## LiAg3Ti2O6 (lithium silver titanium oxide) (C2/m, #12)
DFT-r2SCAN results
remark: no self-trapped carrier was found
self-trapping energy of the electron polaron: 0.00 eV

## CaBAsO5 (P3_1, #144), neutral V_O, O-rich
DFT-r2SCAN results
formation energy E_f: 2.11 eV

## Sr8GaV3O16 (strontium gallium vanadium oxide) (C2/m, #12)
r2SCAN+U results
remark: the magnetic order is undecided
maximum magnetic moment on an individual atom: 0.76 μ_B
spontaneous magnetization: 0.06 T
energy of the lowest non-ferromagnetic order relative to the ferromagnetic state: 0.0 meV per magnetic atom

## disodium sulfite (P-3, #147)
DFT-r2SCAN results
formation energy from the elements: -1.81 eV atom⁻¹
expt.: formation enthalpy -1.9015 eV/atom (298 K)

## Sr5O(PO4)3 (P63/m)
DFT-r2SCAN results
shear modulus: 40 GPa
Young's modulus E: 103 GPa

## intermetallic LuCoAl (Pnma, #62)
DFT-PBEsol results
bulk elastic modulus: 108 GPa

## Ti4NbSe8 (titanium niobium selenide) (P-3m1, #164)
DFT-r2SCAN results
mass density: 5.43 g/cc
E_compound − E_competing phases: 48 meV atom⁻¹
cohesive energy (E_coh): 4.74 eV atom⁻¹
density of states at the Fermi energy: 0.45 per eV per atom

## MoO3 (P213)
r2SCAN+U results
mass density: 4.66 g/cc
expt.: MoO3 (molybdite, Pnma): density 4.72 g/cm³ (calculated from X-ray cell)

## V2ReN3 (P-6m2), (10-10) surface
DFT-r2SCAN results
specific surface energy: 1.73 J/m²

## Ga3O3(PO4) (R3m)
DFT-r2SCAN results
bulk elastic modulus: 174 GPa

## Ba3BiO5 (barium bismuth oxide) (P2_1/c, #14)
r2SCAN+rVV10 results
V/N: 19.4 A^3/atom

## LiSr3AlSb2Se2 (P2/m, #10)
DFT-r2SCAN results
ion-clamped dielectric constant (r²SCAN): 6.83

## intermetallic WPtAg (P2/m, #10)
DFT-r2SCAN results
net spin moment: 0.00 μ_B/atom

## KSr7Bi3Te3 (potassium strontium bismuth telluride) (R3, #146), (4-3-11) facet
r2SCAN+rVV10 results
specific surface energy: 0.62 J/m²

## ZrTaN3 (Pnma), interstitial H
the study of a defect (r2SCAN, against HSE06's band edges) results
E_form (mid-gap Fermi level, growth conditions favoring the defect): 0.55 eV

## La4Si2O8NF (P2_1, #4)
DFT-r2SCAN results
V/N: 15.0 A^3/atom